formula & space group & case & theory & volume per atom [A^3/atom] \\
\hline
TiWAs$_2$ & Imm2, orthorhombic & +0.5% biaxial strain in the (010) plane & PET-OMat-S (machine-learned potential) & 16.7 \\
CoNi$_4$Si$_{10}$ & I4/m, tetragonal & at 5 GPa & GGA-PBEsol & 12.5 \\
Sr$_2$HfTiO$_6$ & P4/mmm, tetragonal & at 12 GPa & GGA-PBEsol & 12.2 \\
MgScTe₂I & I4̄m2 & - & LAK & 36.7 \\